Compound	Space group	Method	Crystal density [g/cc]	Energy relative to the most stable decomposition products [meV/atom]	E_coh per atom [eV atom⁻¹]
CaMg2F6	P-31m	r2SCAN	3.00	25	5.14